MoTi4N5 (I4/mmm) was studied in TM (remark: doubtful: it includes the strain energy of another functional's geometry), where its energy of formation equals -1.51 eV/atom.

Within r2SCAN+D3(BJ)-ATM, C6H4BClF3NO2 (C2/c, monoclinic) is found to have a mean electron mass of 6.21 m_e.

TaV2MoO6 (R3, rhombohedral) was studied in PBEsol (remark: doubtful), where its energy of formation equals -2.18 eV/atom.

Within PBEsol, PdNi2In (P4/mmm, tetragonal) (ε_biax = +2% in the (001) plane) is found to have a volume of 13.7 Å³/atom.